Calculated properties

RbCa5Nb6O19 in Pmc21 by DFT-r2SCAN -> ΔHf -3.07 eV per atom
strontium titanium tin oxide Sr14Ti15SnO45 in P4, spin-paired calculation by DFT-HSE06 -> ΔHf -3.21 eV per atom